Computed values

cubic indium arsenide in #216, brittle cleavage parallel to the (110) crystallographic plane by DFT-r2SCAN (remark: this method missed its lab check; leaves out plastic flow and lattice trapping) => Griffith fracture toughness K_Ic (min. over crack front orientations) 0.292 MPa m^0.5, maximum Griffith mode-I fracture toughness over crack-front directions 0.316 MPa m^0.5